DFT results

[PBEsol ΔSCF on r2SCAN+rVV10 geometries] pristine p(2×2)-reconstructed Si(100) with buckled dimers, Pt atom (bonded to 5 C, and to Si of the surface) of intact adsorbed Pt(MeCp)Me3, adsorbed at a surface density of 0.85 × 10¹⁴ per cm² (remark: not checked against measurements; partly dissociated, with a bond stretched by over 18%; at best metastable, as a reacted form is lower; less sure for a transition metal in a compound): core-level Pt 4f7/2 binding-energy shift (relative to Pt bonded to 8 C in gaseous Pt(MeCp)Me3) = -1.04 eV